formula, space group, theory, heat of formation [eV per atom]
AcInBi2, P4/mmm, r2SCAN+rVV10, -0.61
CePdGa5, P4/mmm, r²SCAN, -0.55
Ca2Pd4Sn3Ge, P-4m2, r²SCAN, -0.67
Ba5Ti2As6, Pbam, r2SCAN+rVV10, -1.24
K3Cd16, P4/nnc, r²SCAN, -0.12
Zr3MnRh2, P4/mmm, r²SCAN, -0.57
Ni2Zn, P2/m, r²SCAN, -0.14
Hf4InC2As, P-6m2, r²SCAN, -0.95
K2Cu2US4, C2/m, r²SCAN, -1.31
Li3Sc2VO6, P-1, r2SCAN+U, -3.00
YCu8Zn3, P3m1, r²SCAN, -0.07
Sr12Zn6In, Im-3, r²SCAN, -0.17
Sr2NiOsO6, R-3, r2SCAN+U, -2.16
Pd15Cu4Au, P4/mmm, r²SCAN, -0.06
RbHg2ZnF8, P-1, r²SCAN, -1.94
C19H12ClN5O2S, P-1, r2SCAN+rVV10, -0.01